Computed values

We ran DD-PBE0 on HSE06 geometries on a zinc substitutional (Zn_Si) in diamond cubic Si [No. 227] (charge -1, spin 1/2, about Cs symmetry, nucleus: Si with 3 Si at 2.33 to 2.36 Å and 1 Zn at 2.36 Å, 3.87 Å from the atom with the most spin, mean of 2 alike) and found that its site spin magnetisation (Voronoi-cell integration) is 0.037 electrons.